Computed values

crystal; space group; case; method; remark; electron effective mass m* [m₀]; experimental value
KTaO3; Pm-3m; +1% (110) biaxial strain, out-of-plane dimension fixed; r²SCAN-L; -; 0.43; unstrained KTaO3 (perovskite, Pm-3m): electron mass 0.8 m_e (density-of-states, Seebeck coefficient)
monoclinic InTaO4; -; -; HSE06 hybrid DFT; -; 0.98; -
AuAlO2; Pna2_1; -; TM; -; 1.02; -
AlS; Cmcm; cell parameters taken from GaS; DFT-LDA; doubtful; 0.48; -
Cd3ZnS2Te2; Pmm2; -; r2SCAN meta-GGA; -; 0.11; -
Sr2ScNbO6; P4/mcc; -; DFT (PBEsol); doubtful; 0.87; -
C31H19N3; Cc; P = 1.5 GPa; HSE06+D3(BJ); -; 4.49; -
ullmannite-type IrBiS; -; uniaxial strain ε = -2.4% along [001]; HSE06 hybrid DFT; -; 1.11; -